| formula | symmetry | system | observed | method | result |
|---|---|---|---|---|---|
| FeCo₃Ge | Cmcm, #63 | - | - | r2SCAN meta-GGA | D_calc 8.86 g/cc; energy relative to competing phases 37 meV/atom; energy of cohesion 4.67 eV/atom; density of states at the Fermi level 0.52 per eV per atom |
| Sc2PdIn | P4/mmm | - | - | r2SCAN meta-GGA | D_calc 6.39 g/cc; energy relative to competing phases 25 meV/atom; energy of cohesion 4.36 eV/atom; density of states at the Fermi level 0.60 per eV per atom |
| Al72AsO72N23 | P3m1 | - | - | r2SCAN meta-GGA | D_calc 3.77 g/cc; energy relative to competing phases 89 meV/atom; energy of cohesion 6.16 eV/atom |
| LiSbBr₄ | P2/m, #10 | - | - | r2SCAN+rVV10 | D_calc 4.29 g/cc; energy relative to competing phases 27 meV/atom; energy of cohesion 2.72 eV/atom |
| Pb₂₀O₁₉ | P-4, #81 | no spin | - | r2SCAN meta-GGA | D_calc 8.83 g/cc; energy of cohesion 4.01 eV/atom |
| Nb₃Al₂ | P4/mbm, #127 | - | - | r2SCAN meta-GGA | D_calc 6.46 g/cc; energy relative to competing phases 36 meV/atom; energy of cohesion 5.63 eV/atom; density of states at the Fermi level 0.37 per eV per atom |
| Zr3Ti2Ga3 | P63/mcm | - | - | r2SCAN meta-GGA | D_calc 6.43 g/cc; energy relative to competing phases -8 meV/atom; energy of cohesion 4.96 eV/atom; density of states at the Fermi level 0.62 per eV per atom |
| hP12-WB₂ | - | - | WB2 (phase not stated): density = 13 g/cm³ | r2SCAN meta-GGA | D_calc 12.46 g/cc; energy relative to competing phases 37 meV/atom; energy of cohesion 7.10 eV/atom; density of states at the Fermi level 0.25 per eV per atom |
| Ta3Si | P42/n | - | density = 14.11 g/cm³ (PTi3 type) | r2SCAN+rVV10 | D_calc 14.23 g/cc; energy relative to competing phases -20 meV/atom; energy of cohesion 7.95 eV/atom; density of states at the Fermi level 0.50 per eV per atom |
| (NS₂)₇(NTeS)(AsF₆)₈ | Cm, #8 | - | - | rev-vdW-DF2 | D_calc 2.87 g/cc; energy relative to competing phases 101 meV/atom |
| Ti₄AlSiN₂ | P-6m2, #187 | - | - | r2SCAN meta-GGA | D_calc 4.50 g/cc; energy relative to competing phases 52 meV/atom; energy of cohesion 5.87 eV/atom; density of states at the Fermi level 0.46 per eV per atom |
| Mg2Rh3Si | Cmmm | - | - | r2SCAN meta-GGA | D_calc 7.74 g/cc; energy relative to competing phases -32 meV/atom; energy of cohesion 4.84 eV/atom; density of states at the Fermi level 0.21 per eV per atom |